{"formula": "gaseous MoSF⁻", "case": "quintet, anion of: fluorosulfidomolybdenum", "xc": "ωB97X-D3(BJ)", "remark": "a ground state's spin is unsure", "Mo–S separation [Å]": 2.190, "Mo–F separation [Å]": 1.969, "∠F–Mo–S [°]": 134}
{"formula": "gaseous MoSF4⁻", "case": "doublet, anion of: tetrafluorosulfidomolybdenum", "xc": "ωB97X-D3(BJ)", "Mo–S separation [Å]": 2.097, "distance between the central Mo atom and a coordinating F atom [Å]": 1.905, "θ_min(F–Mo–F) [°]": 84, "largest F–Mo–F bond angle [°]": 142, "∠F–Mo–S [°]": 109}
{"formula": "gaseous MoSCl", "case": "name: chlorosulfidomolybdenum", "xc": "ωB97X-D3(BJ)", "Mo–S separation [Å]": 2.081, "Mo–Cl separation [Å]": 2.277, "∠Cl–Mo–S [°]": 139}
{"formula": "gaseous MoSF2⁺", "case": "doublet, cation of: difluorosulfidomolybdenum", "xc": "ωB97X-D3(BJ)", "Mo–S separation [Å]": 2.023, "distance between the central Mo atom and a coordinating F atom [Å]": 1.789, "θ_F-Mo-F [°]": 127, "∠F–Mo–S [°]": 109}
{"formula": "gaseous MoSCl3⁺", "case": "singlet, cation of: trichlorosulfidomolybdenum", "xc": "ωB97X-D3(BJ)", "Mo–S separation [Å]": 2.021, "distance between the central Mo atom and a coordinating Cl atom [Å]": 2.163, "θ_min(Cl–Mo–Cl) [°]": 111, "largest Cl–Mo–Cl bond angle [°]": 112, "∠Cl–Mo–S [°]": 107}